Computed values

With PBE, we obtain for Nb₃O₈W (Immm) (-1.5% axial strain along [010] at fixed cross-section) a calculated energy gap of 0.00 eV.
Calculations on N₂TaTi (Cm) with r2SCAN yield a calculated energy gap of 0.00 eV.
With PBEsol, we obtain for ordered TiSi₀.₇₅Ge₀.₂₅ (P2/m) (uniaxial strain ε = +0.8% along [001]) a calculated energy gap of 0.00 eV.
With r2SCAN, we obtain for Ag₂Nb₈O₂₁ (C2/m) a calculated energy gap of 2.01 eV.
Calculations on ordered Ge₀.₂₅Si₀.₇₅O₂ (Cmmm) with PBEsol yield a calculated energy gap of 3.87 eV.
Calculations on PbGe5 (P21) with PBE yield a calculated energy gap of 0.00 eV.
Calculations on KO₆Sn₂Y (Amm2) (under an applied pressure of 5 GPa) with HSE06@PBE yield a calculated energy gap of 3.58 eV.
With r2SCAN, we obtain for Ba₂Cu₃O₈Y (P4/mmm) (+2% biaxial strain parallel to (001)) a calculated energy gap of 0.00 eV.
With HSE06@PBE, we obtain for W2SeTe3 (P3m1) a calculated energy gap of 1.21 eV.
Calculations on 2H-CSi (+2.4% axial strain along [11̄00] at fixed cross-section) with HSE06@PBE yield a calculated energy gap of 3.22 eV. Experimentally, unstrained CSi (2H, P63mc) has a band gap of 3.3 eV (298 K, indirect, approximate).
With PBEsol, we obtain for BiBr₆CuK₂ (Fm3̄m) (cell parameters taken from K₂CuBiI₆) a calculated energy gap of 0.55 eV.
With TPSS, we obtain for PtRu (R3̄m) a calculated energy gap of 0.00 eV.